| Formula | Symmetry | Case | Method | Remark | Result |
|---|---|---|---|---|---|
| monoclinic CrMn2Cl6 | No. 12 | - | r2SCAN+rVV10 | - | formation energy per atom -1.6 eV/atom |
| tetragonal Ca2HfGeO6 | No. 87 | - | GW (G₀W₀@PBEsol) | - | energy at which optical absorption first reaches 10 per micrometre 7.574 eV; R(589 nm) 9.658 %; optical constant n at 589 nm 1.902; k at 589 nm 0.000; optical constant n at 193 nm 2.260; k at 193 nm 0.000 |
| IrAl7 | Fm-3m | - | DFT-PBEsol | - | atomic volume 15 A^3/atom |
| orthorhombic ZrSi6C3Ge4 | No. 44 | - | DFT (r2SCAN) | - | atomic volume 17 A^3/atom |
| monoclinic BaSBr | No. 12 | - | PET-MAD-S 1.6 (machine-learned potential) | without LO-TO splitting | top zone-centre optical mode 457 cm-1 |
| monoclinic Mg2Fe2Ge2N | No. 12 | biaxially strained by +1.5% in the (010) plane | PBEsol+DMFT | - | max. long-lived d moment (PM state) 0.376 μB; max. instantaneous d moment 1.815 μB; m*/m_band 1.426 |
| monoclinic Ca2GeS4 | No. 11 | +2.4% [001] uniaxial strain | DFT-PBEsol | - | calculated energy band gap 1.9 eV |
| tetragonal Ta6VCrMn8 | No. 139 | - | PET-OMat-S (machine-learned potential) | - | lowest ω_opt(Γ) (< 0 if imaginary) 63.30 cm-1 |